{"formula": "IrNb₂Si₂", "sg": "P4/mbm", "xc": "r2SCAN", "electric field gradient Vzz at Ir [×10²¹ V/m²]": -0.02, "electric field gradient Vzz at Si [×10²¹ V/m²]": 2.03}